First-principles data

Calculations on the gas-phase reaction [ZnEt2]2 → 2 ZnEt2 with r2SCAN-D4//PBE0-D3(BJ) (remark: not checked against measurements; the dimer is a loose pair) yield an enthalpy of dissociation at 298 K of 29.1 kJ mol⁻¹.
With r2SCAN-D4//PBE0-D3(BJ), we obtain for the gas-phase reaction Al2H2(CH3)4 → 2 AlH(CH3)2 (remark: not checked against measurements) a ΔH_diss(298 K) of 154.8 kJ mol⁻¹.